Calculated properties

MACE-MPA-0+D3(BJ) (machine-learned potential) run on CdZn4Se4Te [Imm2] finished: isotropic shear modulus μ (Hill approximation) = 18.98 GPa, E_VRH = 51.21 GPa, Poisson's ratio from the Hill-averaged bulk and shear moduli = 0.349, v_L (polycrystal) = 3.882 km/s, shear sound speed (polycrystalline) = 1.869 km/s, Debye temperature from elastic constants = 214.0 K
SevenNet-l3i5+D3(BJ) (machine-learned potential) run on CsLiTeBr4Cl2 [C2] finished: isotropic shear modulus μ (Hill approximation) = 3.99 GPa, E_VRH = 10.92 GPa, maximum zone-centre phonon frequency ω_max of the modelled cell = 279.4 cm^-1, energy relative to the composition-weighted average of CsLiTeCl6 and CsLiTeBr6 in their P312 forms = -5.094 meV/atom, Poisson's ratio from the Hill-averaged bulk and shear moduli = 0.367, v_L (polycrystal) = 2.360 km/s
rev-vdW-DF2 run on HfH2S2 [C2/m] finished: isotropic shear modulus μ (Hill approximation) = 12.08 GPa, E_VRH = 29.13 GPa, Poisson's ratio from the Hill-averaged bulk and shear moduli = 0.206
PET-OMat-S (machine-learned potential) run on intermetallic FeCo2NiPd [P-1] finished: isotropic shear modulus μ (Hill approximation) = 67.66 GPa, E_VRH = 177.3 GPa, maximum zone-centre phonon frequency ω_max of the modelled cell = 269.0 cm^-1, energy relative to the composition-weighted average of FeCo2Ni2 and FeCo2Pd2 in their C2/m forms = 8.905 meV/atom, Poisson's ratio from the Hill-averaged bulk and shear moduli = 0.310, v_L (polycrystal) = 5.123 km/s
SevenNet-l3i5 (machine-learned potential) run on Ca6TiO8 (calcium titanium oxide) [Fm-3m] finished: isotropic shear modulus μ (Hill approximation) = 65.79 GPa, E_VRH = 161.8 GPa, elastic stiffness c11 = 187.2 GPa, elastic stiffness c12 = 56.13 GPa, elastic stiffness c44 = 65.95 GPa, Poisson's ratio from the Hill-averaged bulk and shear moduli = 0.230
B3LYP run on CsRbAu2O2 (cesium rubidium gold oxide) [Immm] finished: isotropic shear modulus μ (Hill approximation) = 9.15 GPa, E_VRH = 24.32 GPa, maximum zone-centre phonon frequency ω_max of the modelled cell = 518.8 cm^-1, Poisson's ratio from the Hill-averaged bulk and shear moduli = 0.329, v_L (polycrystal) = 2.358 km/s, shear sound speed (polycrystalline) = 1.191 km/s
PET-OMAD-S (machine-learned potential) run on LiYS2 (lithium yttrium sulfide) [I41/amd] finished: isotropic shear modulus μ (Hill approximation) = 36.00 GPa, E_VRH = 89.39 GPa, elastic stiffness c11 = 160.7 GPa, elastic stiffness c12 = 30.36 GPa, elastic stiffness c13 = 25.86 GPa, elastic stiffness c33 = 71.31 GPa
EAM (force field) run on intermetallic Ta2MoCo [P4/mmm] finished: isotropic shear modulus μ (Hill approximation) = 64.39 GPa, E_VRH = 172.8 GPa, elastic stiffness c11 = 231.7 GPa, elastic stiffness c12 = 158.4 GPa, elastic stiffness c13 = 154.9 GPa, elastic stiffness c33 = 243.1 GPa
MACE-MPA-0 (machine-learned potential) run on intermetallic Sc8In2AlGa [Imm2] finished: isotropic shear modulus μ (Hill approximation) = 44.03 GPa, E_VRH = 108.6 GPa, maximum zone-centre phonon frequency ω_max of the modelled cell = 254.1 cm^-1, energy relative to the composition-weighted average of Sc4InAl and Sc4InGa in their P-6m2 forms = -0.812 meV/atom, Poisson's ratio from the Hill-averaged bulk and shear moduli = 0.233, v_L (polycrystal) = 5.442 km/s
SevenNet-0 (machine-learned potential) run on V2MnGeN [I4/mcm] (remark: doubtful: it relaxed to a cell whose proportions differ from the given one's by over 8%) finished: isotropic shear modulus μ (Hill approximation) = 48.26 GPa, E_VRH = 135.7 GPa, maximum zone-centre phonon frequency ω_max of the modelled cell = 622.1 cm^-1, Poisson's ratio from the Hill-averaged bulk and shear moduli = 0.406, v_L (polycrystal) = 6.545 km/s, shear sound speed (polycrystalline) = 2.603 km/s
PET-OMat-S (machine-learned potential) run on V3Mo5N8 (vanadium molybdenum nitride) [P-6m2] finished: isotropic shear modulus μ (Hill approximation) = 215.2 GPa, E_VRH = 533.9 GPa, elastic stiffness c11 = 587.1 GPa, elastic stiffness c12 = 194.1 GPa, elastic stiffness c13 = 199.6 GPa, elastic stiffness c33 = 745.1 GPa
SevenNet-0 (machine-learned potential) run on LiFePb2O6 (lithium iron lead oxide) [R3] finished: isotropic shear modulus μ (Hill approximation) = 40.41 GPa, E_VRH = 102.5 GPa, elastic stiffness c11 = 148.9 GPa, elastic stiffness c12 = 65.52 GPa, elastic stiffness c13 = 37.36 GPa, elastic stiffness c33 = 103.6 GPa